TiN (Pm-3m)
functional: optPBE-vdW
average DOS within approximately ±0.2 eV of the Fermi level: 0.888 states/eV per atom